Calculated properties

Crystal & Symmetry & System & Functional & Ionization energy [eV] \\
\hline
C$_{12}$H$_{12}$Cl$_4$Cu$_2$N$_6$ & C2/c, monoclinic & (001) surface, top layer H, then CH, H (out of CuH), C (out of C$_2$H), C, Cl, N, C, CH (out of C$_2$H), Cu (out of CuH), C and NH$_2$Cl, from the bulk band edges & HSE06 hybrid DFT & 5.90 \\
Cu$_2$Ga$_2$Te$_3$Se & C2, monoclinic & (11$\bar{1}$) surface, top layer GaTe, then CuTe, from the bulk band edges & r2SCAN+rVV10 & 4.87 \\
CuIn$_2$PSe$_2$ & I$\bar{4}$m2, tetragonal & (100) surface, top layer CuIn$_2$PSe$_2$, then CuIn$_2$PSe$_2$, from the bulk band edges & r2SCAN+rVV10 & 4.84 \\
zinc beryllium selenide ZnBeSe$_2$ & Pna2$_1$, orthorhombic & (010) surface, top layer Se, then ZnBe, pattern: 1 of 2 that end so, from the bulk band edges & r2SCAN meta-GGA & 5.99 \\
ilmenite-type MnGeO$_3$ & - & (10$\bar{1}$1) surface, top layer O, then Ge, from the bulk band edges & r2SCAN+U & 6.98 \\
barium strontium niobium oxide Ba$_3$SrNb$_2$O$_9$ & P$\bar{3}$m1, trigonal & (01$\bar{1}$1) surface, top layer Ba, then O, from the bulk band edges & r2SCAN meta-GGA & 4.07 \\
AgAlTeSe & I2$_1$2$_1$2$_1$, orthorhombic & (110) surface, top layer Se, then AgAl, from the bulk band edges & r2SCAN+rVV10 & 5.77 \\
HgCdTe2 & P3m1 & (11-20) surface, ending in HgCdTe2 over HgCdTe2, from the bulk band edges & HSE06 hybrid DFT & 5.38 \\
C$_{20}$H$_{24}$N$_2$O$_{14}$Rb$_2$ & P$\bar{1}$, triclinic & (010) surface, top layer H, then 2 H, from the bulk band edges & HSE06 hybrid DFT & 6.61 \\
H5As3O10 & P-1 & (010) surface, ending in H over O and H, from the bulk band edges & r2SCAN+rVV10 & 7.66 \\
Ge$_7$Si$_{25}$ & P1, triclinic & (001) surface, top layer Ge$_2$Si$_2$, then 4 Si, from the bulk band edges & r2SCAN meta-GGA & 4.87 \\
scandium sulfide Sc$_2$S$_3$ & C2/m, monoclinic & (131) surface, top layer Sc$_2$S$_3$, then Sc$_2$S$_3$, from the bulk band edges & HSE06 hybrid DFT & 6.06 \\